[HSE06] InCuAg₂F₆ [P2₁/c]: calculated band gap = 0.4 eV
[r2SCAN+rVV10] C7H2NBr2Cl [P21/m]: electron effective mass along a direction 23° from [101] = 1.8 m_0, electron effective mass along a direction 9° from [101̄] = 5.5 m_0, electron effective mass along b = 10 m_0